DFT results

Task: estimate the r²SCAN and r²SCAN+rVV10 result for Mg3HgTe4 (P-43m).
Answer: static dielectric constant 10.0

Q: What does r2SCAN meta-GGA give for Hf2Pd2AlSb (I-42d)?
A: The static dielectric constant is 22.2.

Task: estimate the r²SCAN and HSE06 result for MnPt2O6 (P-31m).
Answer: static dielectric constant 20.4

Task: estimate the r²SCAN and HSE06 result for YbMoO4Cl (P-1).
Answer: static dielectric constant 8.8

Q: What does r²SCAN+U and HSE06 give for rhodonite (manganese metasilicate) (P-1)?
A: The static dielectric constant is 9.0.
In the lab, MnSiO3 (P-1) shows a static permittivity of 7.1 (rhodonite).

Q: What does r2SCAN meta-GGA give for BaSn(PO4)2 (C2/m)?
A: The static dielectric constant is 9.7.

Q: What does r²SCAN+U+rVV10 and HSE06 give for NiV2F12 (P-1)?
A: The static dielectric constant is 5.6.

Q: What does r2SCAN meta-GGA give for β-zinc tetraborate?
A: The static dielectric constant is 7.9.

Q: What does r2SCAN meta-GGA give for barium pyrovanadate (Ba2V2O7) (P-1)?
A: The static dielectric constant is 10.2.
Measurements on Ba2V2O7 (P-1) find a static permittivity of 7 (ceramic, microwave frequency).

Task: estimate the r²SCAN and HSE06 result for Eu(SCN)2 (C2/c).
Answer: static dielectric constant 6.5

Q: What does r2SCAN meta-GGA give for MgHfF6 (Fm-3m) (remark: has imaginary modes)?
A: The static dielectric constant is 5.2.

Task: estimate the r2SCAN meta-GGA result for Na2ZnSiO4 (Pc).
Answer: static dielectric constant 5.8